DFT results

We ran r2SCAN+rVV10 on P substituting for Se (site 1 of 2) in Pb8S5Se3 (space group P2/m) (1 in 6) (remark: doubtful: it includes the strain energy of another functional's geometry) and found that its ΔE_sub is 1.9 eV.
We ran HSE06 hybrid DFT on a substitutional Cd impurity at the As site in Cu₃AsS₄ (space group I4̄2m) (1/4 substitution) and found that its ΔE_sub is 1.4 eV.